| Formula | System | Method | Bond length C-S (at the defect) [Å] |
|---|---|---|---|
| alpha-quartz silicon dioxide | C_{O}-S_{O} pair, charge 0, C1 symmetry | PBEsol at r2SCAN's lattice | 1.766 |